| formula | case | theory | remark | result |
|---|---|---|---|---|
| (001) silicon with a SiO$_{2}$ overlayer | Si dangling bond (backed by three Si, a centre of the Pb family) near the interface, 0.9 Å into the Si from interface 1, total charge 0, reaction: Si-H + H′2 → Si-H′ + HH′ | HSE06 hybrid DFT | one path at one site in one model; this method missed its lab check | forward reaction barrier 2.66 eV; reverse energy barrier 2.52 eV; ΔE = E$_{final}$ − E$_{initial}$ 0.14 eV |
| O vacancy near the interface of orthorhombic Hf$_{0.5}$Zr$_{0.5}$O$_{2}$(100) on amorphous SiO$_{2}$ | 3.0 Å into the orthorhombic Hf0.5Zr0.5O2 from interface 1, total charge +2, reaction: H in the O vacancy + H on a nearby anion → the vacancy + H2 | HISS | one path at one site in one model; the reactants have a lower arrangement; not checked against measurements | forward reaction barrier 0.63 eV; ΔE = E$_{final}$ − E$_{initial}$ 0.20 eV |
| Ga dangling-bond centre with two As and one O neighbours near the interface of Al$_{2}$O$_{3}$ and cation-terminated In$_{0.5}$Ga$_{0.5}$As(001) | 0.5 Å into the In0.5Ga0.5As from interface 2, the lower cation-terminated (001) face of In0.5Ga0.5As against Al2O3, total charge 0, reaction: Ga-H + NH3 → Ga-NH2 + H2 | HSE06 hybrid DFT | one path at one site in one model; not checked against measurements | forward reaction barrier 1.52 eV; reverse energy barrier 1.23 eV; ΔE = E$_{final}$ − E$_{initial}$ 0.29 eV |
| Si dangling bond with mixed back-bonding (two C, one N) near nitrided-SiO2-covered 4H-SiC(11-20) | 0.6 Å into the 4H-SiC from interface 1, total charge 0, reaction: Si• + H2O → Si-OH + H | r2SCAN meta-GGA | one path at one site in one model; the bonds that change differ from those named; the reactants have a lower arrangement; not checked against measurements | forward reaction barrier 0.73 eV; ΔE = E$_{final}$ − E$_{initial}$ -0.15 eV |
| near-interfacial V_O in Si$_{0.5}$Ge$_{0.5}$(001)/SiO$_{2}$/HfO$_{2}$ (Si$_{0.5}$Ge$_{0.5}$ pseudomorphic to Si) | 1.1 Å into the amorphous SiO2 from interface 1, the upper (001) face of Si0.5Ge0.5 against SiO2, total charge 0, reaction: Si-Si + H2O → Si-OH + H-Si | RPBE | one path at one site in one model; may include a change elsewhere in the stack; not checked against measurements | forward reaction barrier 0.93 eV; reverse energy barrier 2.20 eV; ΔE = E$_{final}$ − E$_{initial}$ -1.27 eV |
| near-interface Si dangling bond with three Si back-bonds at HfSiO$_{4}$/Si(001) | 0.5 Å into the Si from interface 2, the lower (001) face of Si against HfSiO4, total charge 0, reaction: Si-H + HF → Si-F + H2 | r2SCAN meta-GGA | one path at one site in one model; not checked against measurements | forward reaction barrier 1.43 eV; reverse energy barrier 1.94 eV; ΔE = E$_{final}$ − E$_{initial}$ -0.51 eV |